Calculated properties

a-InGaZnO4 (cooling rate 270 K/ps), Zn atom (neighbours O at 1.98, 2.05, 2.09 and 2.33 Å; H at 1.74 Å; nearest metal In at 3.10 Å; 1.74 Å from the defect) at interstitial H (charge -1; as H on metal; nearest metals Zn at 1.7 Å, In at 2.0 Å, Zn at 2.1 Å, Ga at 2.7 Å and Ga at 3.4 Å)
functional: r²SCAN
remark: such values missed their lab check; a learned potential made the glass; usually not the lowest form at this charge; the sign means little, as η is near 1
⁶⁷Zn NMR quadrupolar coupling parameter C_Q: -19.8 MHz
electric-field-gradient (EFG) asymmetry η: 0.97